{"compound": "LaAuAl3", "space_group": "I4mm", "system": "(101) surface, ending in Al over Al and Au", "method": "r2SCAN", "electron work function [eV]": 4.43}
{"compound": "Al4Zr5", "space_group": "P6_3/mcm", "system": "(0001)-oriented surface, top layer Zr3Al3, then Zr2Al", "method": "r2SCAN", "electron work function [eV]": 3.89}
{"compound": "Mn3Co4Al", "space_group": "I4/mmm", "system": "(114) surface, ending in Mn3Co4Al over Mn3Co4Al", "method": "r2SCAN", "electron work function [eV]": 4.52}
{"compound": "Nb3CoS6", "space_group": "P6_322", "system": "(10-11)-oriented surface, top layer Nb, then S, S, Nb, S and Co", "method": "r2SCAN", "electron work function [eV]": 4.44}
{"compound": "Al2NiSc", "space_group": "Cmcm", "system": "(001)-oriented surface, top layer Al, then ScNi", "method": "r2SCAN", "electron work function [eV]": 4.06}
{"compound": "MnFe3Si8", "space_group": "P4/mmm", "system": "(001) surface, ending in Si over Mn", "method": "r2SCAN", "electron work function [eV]": 4.91}
{"compound": "Ba2Si", "space_group": "Pnma", "system": "(101)-oriented surface, top layer Ba, then Si", "method": "r2SCAN", "electron work function [eV]": 2.35}
{"compound": "Sc3As2S", "space_group": "P-3m1", "system": "(10-12)-oriented surface, top layer Sc3As2S, then Sc3As2S", "method": "r2SCAN", "electron work function [eV]": 3.41}
{"compound": "orthorhombic Mo2C", "system": "(010)-oriented surface, top layer Mo2C, then Mo2C", "method": "r2SCAN", "electron work function [eV]": 4.11, "lab value": "Mo2C (phase not stated): work function 4.74 eV"}
{"compound": "NbSi", "space_group": "Cmcm", "system": "(010)-oriented surface, top layer Nb, then Si", "method": "r2SCAN", "electron work function [eV]": 4.30}
{"compound": "Fe4NbTi", "space_group": "F-43m", "system": "(111)-oriented surface, top layer Ti, then 3 Fe", "method": "r2SCAN", "electron work function [eV]": 3.08}
{"compound": "InAu2U", "space_group": "Fm-3m", "system": "(111)-oriented surface, top layer Au, then U", "method": "r2SCAN", "electron work function [eV]": 4.16}
{"compound": "Fe11Si5", "space_group": "Pm-3m", "system": "(110)-oriented surface, top layer Fe5Si3, then Fe6Si2", "method": "r2SCAN", "electron work function [eV]": 4.68}
{"compound": "epsilon-Al30Mg23", "system": "(01-12)-oriented surface, top layer Mg (out of MgAl), then MgAl and Al", "method": "r2SCAN", "electron work function [eV]": 3.78}
{"compound": "Fe2MoAl", "space_group": "Fm-3m", "system": "(100) surface, ending in 2 Fe over MoAl", "method": "r2SCAN", "electron work function [eV]": 3.67}
{"compound": "Rh3Y2Ge", "space_group": "R-3m", "system": "(10-11)-oriented surface, top layer half a plane of Rh, then Y", "method": "r2SCAN", "electron work function [eV]": 3.14}
{"compound": "Sc8As4S3", "space_group": "C2/m", "system": "(010)-oriented surface, top layer Sc4As2S2, then Sc4As2S", "method": "r2SCAN", "electron work function [eV]": 3.45}
{"compound": "LaNiP", "space_group": "P63/mmc", "system": "(10-10) surface, ending in half a plane of La over NiP", "method": "r2SCAN", "electron work function [eV]": 2.47}
{"compound": "Cu4Zr3Si6", "space_group": "I4/mmm", "system": "(001)-oriented surface, top layer half a plane of Si, then Zr", "method": "r2SCAN", "electron work function [eV]": 4.68}
{"compound": "FeNi4", "space_group": "I4/m", "system": "(101) surface, ending in half a plane of Fe over Ni", "method": "r2SCAN", "electron work function [eV]": 4.19, "lab value": "FeNi4 (Fm-3m): work function 5 eV"}
{"compound": "AlPt3", "space_group": "I4/mcm", "system": "(110)-oriented surface, top layer Pt2Al2, then Pt", "method": "r2SCAN", "electron work function [eV]": 4.99}
{"compound": "Al2PtY", "space_group": "Cmcm", "system": "(010)-oriented surface, top layer Y, then 2 Al", "method": "r2SCAN", "electron work function [eV]": 2.90}
{"compound": "Ga2NiLa6", "space_group": "P-62m", "system": "(11-20)-oriented surface, top layer La, then 2 La", "method": "r2SCAN", "electron work function [eV]": 2.91}
{"compound": "tetragonal U3Si", "system": "(110)-oriented surface, top layer U, then 2 Si", "method": "r2SCAN", "electron work function [eV]": 3.26}